DFT results

Crystal	Space group	System	Theory	Remark	Result
orthorhombic AuInS2	Pna2_1	-	hybrid DFT (HSE06)	-	theoretical electronic band gap 2.68 eV
tetragonal MnAu9Pt2	P4/mmm	-	PET-OMat-S (machine-learned potential)	-	cell volume per atom 17.3 Å³ per atom
monoclinic Pt3Ni3Ge4	Cm	at 5 GPa	DFT (PBEsol)	-	N(E) within ~0.2 eV of EF 0.410 states/eV per atom
triclinic C14H14Cl2HgN2O	P-1	-	rVV10	doubtful	harmonic average of the effective mass of holes over crystal directions 2.803 m0